{"formula": "freestanding (101)-oriented tetragonal ZrO2 (P42/nmc) thin film with a thickness of 6 cation layers", "case": "indexed on a 3.6 × 3.6 × 5.2 Å cell, with 2 H2O taken up on each face, doped with 1 Sr for Zr and 1 O vacancy per 45 Å² cell, dopants in the outermost cation layer", "xc": "r²SCAN+rVV10", "remark": "not checked against measurements", "mean change on doping in the bond vectors of cation layer 1 (counted from the face near the dopants) [Å]": 0.41, "mean change on doping in the bond vectors of cation layer 2 (counted from the face near the dopants) [Å]": 0.11, "mean change on doping in the bond vectors of cation layer 3 (counted from the face near the dopants) [Å]": 0.04, "mean change on doping in the bond vectors of cation layer 4 (counted from the face near the dopants) [Å]": 0.01, "mean change on doping in the bond vectors of cation layer 5 (counted from the face near the dopants) [Å]": 0.01, "mean change on doping in the bond vectors of cation layer 6 (counted from the face near the dopants) [Å]": 0.00}